Computed values

When HF on Al/Ni-terminated NiAl(110) is calculated with detailed balance with unit sticking on r2SCAN+rVV10//rev-vdW-DF2 (remark: the same calculation in rev-vdW-DF2 missed its lab check on binding energies), the log₁₀ of the desorption rate coefficient in s⁻¹ at 200 °C is 11.3, the log₁₀ of the desorption rate coefficient in s⁻¹ at 300 °C is 11.7 and the log₁₀ of the desorption rate coefficient in s⁻¹ at 400 °C is 11.9.
When a cyclo[CH(SiI$_{3}$)CHCHCHCH] adsorbate on IrSi(011) with Si termination (axes b < a < c) is calculated with detailed balance with unit sticking on optB88-vdW//rev-vdW-DF2 (remark: the same calculation in rev-vdW-DF2 missed its lab check on binding energies), the log₁₀ of the desorption rate coefficient in s⁻¹ at 200 °C is 0.8, the log₁₀ of the desorption rate coefficient in s⁻¹ at 300 °C is 4.2 and the log₁₀ of the desorption rate coefficient in s⁻¹ at 400 °C is 6.5.
We ran detailed balance with unit sticking on RPBE//rev-vdW-DF2 on C6H6 adsorbed on Mo/N-terminated β-Mo2N(001) (remark: the same calculation in rev-vdW-DF2 missed its lab check on binding energies) and found that its log₁₀ of the desorption rate coefficient in s⁻¹ at 200 °C is 7.5, its log₁₀ of the desorption rate coefficient in s⁻¹ at 300 °C is 9.2 and its log₁₀ of the desorption rate coefficient in s⁻¹ at 400 °C is 10.3.
When Ru(EtCp)2 adsorbed on Ru/Si-terminated CsCl-type RuSi(110) is calculated with detailed balance with unit sticking on r2SCAN+rVV10//rev-vdW-DF2 (remark: the same calculation in rev-vdW-DF2 missed its lab check on binding energies), the log₁₀ of the desorption rate coefficient in s⁻¹ at 200 °C is 6.7, the log₁₀ of the desorption rate coefficient in s⁻¹ at 300 °C is 8.5 and the log₁₀ of the desorption rate coefficient in s⁻¹ at 400 °C is 9.8.
We ran detailed balance with unit sticking on rev-vdW-DF2 on PtCl2(CO)2 adsorbed on Si-terminated PtSi(011) (axes b < a < c) (remark: this method missed its lab check on binding energies; a pose with a barely broken bond is lower; some starts fell apart, so it may be short-lived) and found that its log₁₀ of the desorption rate coefficient in s⁻¹ at 200 °C is -1.2, its log₁₀ of the desorption rate coefficient in s⁻¹ at 300 °C is 1.9 and its log₁₀ of the desorption rate coefficient in s⁻¹ at 400 °C is 4.1.
When NO adsorbed on the Ru (10$\bar{1}$5) facet is calculated with detailed balance with unit sticking on rev-vdW-DF2 (remark: this method missed its lab check on binding energies), the log₁₀ of the desorption rate coefficient in s⁻¹ at 200 °C is -16.7, the log₁₀ of the desorption rate coefficient in s⁻¹ at 300 °C is -10.8 and the log₁₀ of the desorption rate coefficient in s⁻¹ at 400 °C is -6.7.
When AlH$_{3}$ on Al/Ir-terminated IrAl(110) is calculated with detailed balance with unit sticking on r2SCAN+rVV10//rev-vdW-DF2 (remark: the same calculation in rev-vdW-DF2 missed its lab check on binding energies; a bond is so stretched that an adsorbate may be little more than its pieces), the log₁₀ of the desorption rate coefficient in s⁻¹ at 200 °C is -29.0, the log₁₀ of the desorption rate coefficient in s⁻¹ at 300 °C is -21.2 and the log₁₀ of the desorption rate coefficient in s⁻¹ at 400 °C is -15.7.
We ran detailed balance with unit sticking on r2SCAN+rVV10//rev-vdW-DF2 on CH$_{3}$ adsorbed on the ScSi (010) face terminated by scandium and silicon (c axis shortest, b axis longest) (remark: the same calculation in rev-vdW-DF2 missed its lab check on binding energies; the program warned about an electronic state) and found that its log₁₀ of the desorption rate coefficient in s⁻¹ at 200 °C is -6.9, its log₁₀ of the desorption rate coefficient in s⁻¹ at 300 °C is -3.0 and its log₁₀ of the desorption rate coefficient in s⁻¹ at 400 °C is -0.3.
When MoH2Cp2 adsorbed on Mo(111) is calculated with detailed balance with unit sticking on r2SCAN+rVV10//rev-vdW-DF2 (remark: the same calculation in rev-vdW-DF2 missed its lab check on binding energies; some starts fell apart, so it may be short-lived), the log₁₀ of the desorption rate coefficient in s⁻¹ at 200 °C is -27.2, the log₁₀ of the desorption rate coefficient in s⁻¹ at 300 °C is -19.3 and the log₁₀ of the desorption rate coefficient in s⁻¹ at 400 °C is -13.8.
When Cu(P(CH3)3)Cp adsorbed on Cu(111) is calculated with detailed balance with unit sticking on r2SCAN+rVV10//rev-vdW-DF2 (remark: the same calculation in rev-vdW-DF2 missed its lab check on binding energies), the log₁₀ of the desorption rate coefficient in s⁻¹ at 200 °C is 1.8, the log₁₀ of the desorption rate coefficient in s⁻¹ at 300 °C is 4.5 and the log₁₀ of the desorption rate coefficient in s⁻¹ at 400 °C is 6.4.
When CH$_{3}$CH$_{2}$CH$_{2}$CH$_{3}$ adsorbate on CoSi$_{2}$(111), Si-terminated is calculated with detailed balance with unit sticking on r2SCAN+rVV10//rev-vdW-DF2 (remark: the same calculation in rev-vdW-DF2 missed its lab check on binding energies), the log₁₀ of the desorption rate coefficient in s⁻¹ at 200 °C is 12.1, the log₁₀ of the desorption rate coefficient in s⁻¹ at 300 °C is 12.6 and the log₁₀ of the desorption rate coefficient in s⁻¹ at 400 °C is 13.0.
When RhF$_{4}$ on Al/Rh-terminated RhAl(110) is calculated with detailed balance with unit sticking on r2SCAN+rVV10//rev-vdW-DF2 (remark: the same calculation in rev-vdW-DF2 missed its lab check on binding energies), the log₁₀ of the desorption rate coefficient in s⁻¹ at 200 °C is -53.6, the log₁₀ of the desorption rate coefficient in s⁻¹ at 300 °C is -41.1 and the log₁₀ of the desorption rate coefficient in s⁻¹ at 400 °C is -32.3.
When SiH$_{3}$I(ads) on HfSi(210) (Si-term., b < c < a) is calculated with detailed balance with unit sticking on RPBE//rev-vdW-DF2 (remark: the same calculation in rev-vdW-DF2 missed its lab check on binding energies; some starts fell apart, so it may be short-lived), the log₁₀ of the desorption rate coefficient in s⁻¹ at 200 °C is 6.8, the log₁₀ of the desorption rate coefficient in s⁻¹ at 300 °C is 8.5 and the log₁₀ of the desorption rate coefficient in s⁻¹ at 400 °C is 9.6.
When CpH adsorbed on Si-terminated tetragonal MoSi2(112) is calculated with detailed balance with unit sticking on RPBE//rev-vdW-DF2 (remark: the same calculation in rev-vdW-DF2 missed its lab check on binding energies), the log₁₀ of the desorption rate coefficient in s⁻¹ at 200 °C is 10.2, the log₁₀ of the desorption rate coefficient in s⁻¹ at 300 °C is 11.6 and the log₁₀ of the desorption rate coefficient in s⁻¹ at 400 °C is 12.5.
We ran detailed balance with unit sticking on optB88-vdW//rev-vdW-DF2 on C$_{6}$H$_{6}$* on γ-TiAl(110) with Al termination (remark: the same calculation in rev-vdW-DF2 missed its lab check on binding energies) and found that its log₁₀ of the desorption rate coefficient in s⁻¹ at 200 °C is 9.6, its log₁₀ of the desorption rate coefficient in s⁻¹ at 300 °C is 10.5 and its log₁₀ of the desorption rate coefficient in s⁻¹ at 400 °C is 11.1.
We ran detailed balance with unit sticking on RPBE//rev-vdW-DF2 on SiH$_{2}$F$_{2}$ adsorbed on the W (110) facet (remark: the same calculation in rev-vdW-DF2 missed its lab check on binding energies) and found that its log₁₀ of the desorption rate coefficient in s⁻¹ at 200 °C is -1.0, its log₁₀ of the desorption rate coefficient in s⁻¹ at 300 °C is 2.0 and its log₁₀ of the desorption rate coefficient in s⁻¹ at 400 °C is 4.2.
When CH$_{2}$CHNCH$_{2}$ adsorbate on NiSi$_{2}$(111), Si-terminated is calculated with detailed balance with unit sticking on optB88-vdW//rev-vdW-DF2 (remark: the same calculation in rev-vdW-DF2 missed its lab check on binding energies), the log₁₀ of the desorption rate coefficient in s⁻¹ at 200 °C is -1.6, the log₁₀ of the desorption rate coefficient in s⁻¹ at 300 °C is 1.9 and the log₁₀ of the desorption rate coefficient in s⁻¹ at 400 °C is 4.3.
We ran detailed balance with unit sticking on r2SCAN+rVV10//rev-vdW-DF2 on SiH$_{3}$Br adsorbate on Mo$_{5}$Si$_{3}$(110), Si-terminated (remark: the same calculation in rev-vdW-DF2 missed its lab check on binding energies) and found that its log₁₀ of the desorption rate coefficient in s⁻¹ at 200 °C is 1.2, its log₁₀ of the desorption rate coefficient in s⁻¹ at 300 °C is 3.8 and its log₁₀ of the desorption rate coefficient in s⁻¹ at 400 °C is 5.7.
When OCHCHCO adsorbed on the Co (0001) facet is calculated with detailed balance with unit sticking on r2SCAN+rVV10//rev-vdW-DF2 (remark: the same calculation in rev-vdW-DF2 missed its lab check on binding energies), the log₁₀ of the desorption rate coefficient in s⁻¹ at 200 °C is -6.0, the log₁₀ of the desorption rate coefficient in s⁻¹ at 300 °C is -1.6 and the log₁₀ of the desorption rate coefficient in s⁻¹ at 400 °C is 1.4.
When MoOBr$_{4}$ adsorbate on Mo$_{3}$Si(110), Si-terminated is calculated with detailed balance with unit sticking on RPBE//rev-vdW-DF2 (remark: the same calculation in rev-vdW-DF2 missed its lab check on binding energies), the log₁₀ of the desorption rate coefficient in s⁻¹ at 200 °C is -1.1, the log₁₀ of the desorption rate coefficient in s⁻¹ at 300 °C is 2.2 and the log₁₀ of the desorption rate coefficient in s⁻¹ at 400 °C is 4.5.
When Al(hfac)(CH3)2 adsorbed on Rh(111) (hfac: hexafluoroacetylacetonate) is calculated with detailed balance with unit sticking on rev-vdW-DF2 (remark: this method missed its lab check on binding energies; a bond is so stretched that an adsorbate may be little more than its pieces; some starts fell apart, so it may be short-lived), the log₁₀ of the desorption rate coefficient in s⁻¹ at 200 °C is -7.2, the log₁₀ of the desorption rate coefficient in s⁻¹ at 300 °C is -2.4 and the log₁₀ of the desorption rate coefficient in s⁻¹ at 400 °C is 1.0.
We ran detailed balance with unit sticking on r2SCAN+rVV10//rev-vdW-DF2 on IrF$_{6}$ adsorbed on the Ir (111) facet (remark: the same calculation in rev-vdW-DF2 missed its lab check on binding energies) and found that its log₁₀ of the desorption rate coefficient in s⁻¹ at 200 °C is -14.3, its log₁₀ of the desorption rate coefficient in s⁻¹ at 300 °C is -9.1 and its log₁₀ of the desorption rate coefficient in s⁻¹ at 400 °C is -5.5.
We ran detailed balance with unit sticking on optB88-vdW//rev-vdW-DF2 on NbCl$_{5}$ adsorbate on NbSi$_{2}$(10$\bar{1}$2), Si-terminated (remark: the same calculation in rev-vdW-DF2 missed its lab check on binding energies) and found that its log₁₀ of the desorption rate coefficient in s⁻¹ at 200 °C is -6.8, its log₁₀ of the desorption rate coefficient in s⁻¹ at 300 °C is -2.4 and its log₁₀ of the desorption rate coefficient in s⁻¹ at 400 °C is 0.6.
When Al(N(CH$_{3}$)$_{2}$)2I on the Al termination of Al$_{3}$Ta(110) is calculated with detailed balance with unit sticking on optB88-vdW//rev-vdW-DF2 (remark: the same calculation in rev-vdW-DF2 missed its lab check on binding energies), the log₁₀ of the desorption rate coefficient in s⁻¹ at 200 °C is -13.4, the log₁₀ of the desorption rate coefficient in s⁻¹ at 300 °C is -7.6 and the log₁₀ of the desorption rate coefficient in s⁻¹ at 400 °C is -3.5.
We ran detailed balance with unit sticking on optB88-vdW//rev-vdW-DF2 on CH3CH(CH3)CH3 adsorbed on Al/Sc-terminated Al3Sc(111) (remark: the same calculation in rev-vdW-DF2 missed its lab check on binding energies) and found that its log₁₀ of the desorption rate coefficient in s⁻¹ at 200 °C is 10.1, its log₁₀ of the desorption rate coefficient in s⁻¹ at 300 °C is 10.9 and its log₁₀ of the desorption rate coefficient in s⁻¹ at 400 °C is 11.5.
We ran detailed balance with unit sticking on rev-vdW-DF2 on atomic F adsorbate on the RuAl(100) surface with Al termination (remark: this method missed its lab check on binding energies) and found that its log₁₀ of the desorption rate coefficient in s⁻¹ at 200 °C is -48.3, its log₁₀ of the desorption rate coefficient in s⁻¹ at 300 °C is -37.4 and its log₁₀ of the desorption rate coefficient in s⁻¹ at 400 °C is -29.7.
When SiBrI$_{3}$ adsorbate on TaSi$_{2}$(10$\bar{1}$2), Si-terminated is calculated with detailed balance with unit sticking on optB88-vdW//rev-vdW-DF2 (remark: the same calculation in rev-vdW-DF2 missed its lab check on binding energies; some starts fell apart, so it may be short-lived), the log₁₀ of the desorption rate coefficient in s⁻¹ at 200 °C is 9.3, the log₁₀ of the desorption rate coefficient in s⁻¹ at 300 °C is 10.6 and the log₁₀ of the desorption rate coefficient in s⁻¹ at 400 °C is 11.5.
When SiCl$_{4}$ on the Si-terminated (021) facet of TiSi$_{2}$ in the C49 structure (axis convention a < c < b) is calculated with detailed balance with unit sticking on optB88-vdW//rev-vdW-DF2 (remark: the same calculation in rev-vdW-DF2 missed its lab check on binding energies), the log₁₀ of the desorption rate coefficient in s⁻¹ at 200 °C is 11.4, the log₁₀ of the desorption rate coefficient in s⁻¹ at 300 °C is 12.1 and the log₁₀ of the desorption rate coefficient in s⁻¹ at 400 °C is 12.5.
When Al(CH3CH(CH2)CH3)I2 adsorbed on Al-terminated θ-CuAl2(001) is calculated with detailed balance with unit sticking on optB88-vdW//rev-vdW-DF2 (remark: the same calculation in rev-vdW-DF2 missed its lab check on binding energies), the log₁₀ of the desorption rate coefficient in s⁻¹ at 200 °C is -5.0, the log₁₀ of the desorption rate coefficient in s⁻¹ at 300 °C is -1.0 and the log₁₀ of the desorption rate coefficient in s⁻¹ at 400 °C is 1.8.
When adsorbed SiBr$_{3}$CH$_{3}$ on Si-terminated tetragonal WSi$_{2}$(112) is calculated with detailed balance with unit sticking on optB88-vdW//rev-vdW-DF2 (remark: the same calculation in rev-vdW-DF2 missed its lab check on binding energies), the log₁₀ of the desorption rate coefficient in s⁻¹ at 200 °C is 10.7, the log₁₀ of the desorption rate coefficient in s⁻¹ at 300 °C is 11.7 and the log₁₀ of the desorption rate coefficient in s⁻¹ at 400 °C is 12.3.
When H2 adsorbed on Co/Si-terminated CoSi(100) is calculated with detailed balance with unit sticking on optB88-vdW//rev-vdW-DF2 (remark: the same calculation in rev-vdW-DF2 missed its lab check on binding energies), the log₁₀ of the desorption rate coefficient in s⁻¹ at 200 °C is 9.2, the log₁₀ of the desorption rate coefficient in s⁻¹ at 300 °C is 10.2 and the log₁₀ of the desorption rate coefficient in s⁻¹ at 400 °C is 10.8.
We ran detailed balance with unit sticking on rev-vdW-DF2 on a HI surface species on NiSi(010) with Ni and Si in the outermost layer (axis lengths b < a < c) (remark: this method missed its lab check on binding energies) and found that its log₁₀ of the desorption rate coefficient in s⁻¹ at 200 °C is 10.6, its log₁₀ of the desorption rate coefficient in s⁻¹ at 300 °C is 11.3 and its log₁₀ of the desorption rate coefficient in s⁻¹ at 400 °C is 11.7.